When Ni2Ta9S6 (No. 189) is calculated with r²SCAN, the resistivity–mean free path product along the worst axis is 140 ×10⁻¹⁶ Ω m².
When Li3SmTe3 (No. 148) is calculated with r²SCAN+rVV10, the formation enthalpy is -1.4 eV per atom.
When Rb2KRuOF5 (No. 107) is calculated with r²SCAN, the average electron effective mass is 26.00 m0.
When Cs2Al2O(PO4)2 (No. 2) is calculated with r²SCAN, the elastic constant C44 is 14.0 GPa, the elastic constant C55 is 25.0 GPa, the elastic constant C66 is 20.9 GPa, the elastic constant C14 is 0.1 GPa, the elastic constant C15 is 0.8 GPa and the elastic constant C16 is 2.2 GPa.
We ran r²SCAN on ordered SrGe1.5Si0.5 (No. 69) and found that its CIELAB lightness L* is 71, its a* coordinate in CIELAB color space is 4, its CIELAB b* (+ yellow, − blue) is -1 and its CIELAB chroma C* is 4.
We ran r²SCAN on LaY4Al (No. 123) and found that its largest sphere-integrated spin magnetic moment is 0.10 μB.
We ran r²SCAN on Nb6RuPt (No. 200) and found that its 450 nm reflectance is 64 %, its 550 nm reflectance is 68 %, its 633 nm reflectance is 68 % and its 650 nm reflectance is 68 %.
We ran r²SCAN+U on Ba2Mg2MnF10 (No. 12) and found that its volume magnetization μ_0M is 0.28 T.
We ran r²SCAN on LaMg9Pd3 (No. 12) and found that its G-modulus is 25.1 GPa, its Young's modulus is 65.9 GPa, its lateral contraction ratio ν is 0.32, its ρ_calc is 4.22 g cm⁻³, its K is 59.1 GPa and its universal anisotropy index A^U is 1.2.
When SrDy2S4 (No. 62) is calculated with r²SCAN, the G-modulus is 34.7 GPa, the Young's modulus is 88.1 GPa, the lateral contraction ratio ν is 0.27, the ρ_calc is 5.23 g cm⁻³, the K is 62.8 GPa and the universal anisotropy index A^U is 0.24. Experiment gives it a density of 5.29 g/cm³ (CaFe2O4 type, X-ray density).
We ran r²SCAN on ZnCr5S8 (No. 119) and found that its density of states effective mass for electrons is 0.80 m0, its electron effective density of states (Nc) at 300 K is 1.8e+19 cm⁻³, its E(next same-spin CB) − E(lowest CB) is 0.75 eV, its absolute energy difference between the majority- and minority-spin conduction band edges is 0.57 eV, its m_h* is 2.1 m0 and its hole density-of-states effective mass is 3.0 m0.
When RbMnI2Cl (No. 123) is calculated with r²SCAN+U+rVV10, the E_hull is 39 meV/atom, the ρ_calc is 4.20 g cm⁻³ and the ΔH_f (incl. SOC) is -1.392 eV per atom.
When ZnCrF6 (R-3) is calculated with r²SCAN+U, the per-atom electron population of the occupied Zn(3d) states is 9.9, the centroid of the occupied Zn 3d PDOS (E_VBM = 0) is -3.30 eV, the per-atom electron population of the occupied Cr(3d) states is 3.6, the centroid of the occupied Cr 3d PDOS (E_VBM = 0) is -3.28 eV, the per-atom electron population of the occupied F(2p) states is 5.6 and the centroid of the occupied F 2p PDOS (E_VBM = 0) is -3.20 eV.
We ran r²SCAN on TaNbMnB4 (Imm2) and found that its bandgap calculated with spin–orbit coupling (SOC) is 0.00 eV.
We ran r²SCAN on Bi(SO4)F (C2/m) and found that its modulus of the sulfur nuclear quadrupole coupling e²Qq/h is 4.33 MHz, its frequency of the uppermost S NQR line is 2.41 MHz, its V_zz at the F nucleus is 8.18 ×10²¹ V/m² and its η_Q(F) is 0.33.
When C26H32N4O8Zn (P-1) is calculated with HSE, the computed electronic band gap is 3.4 eV.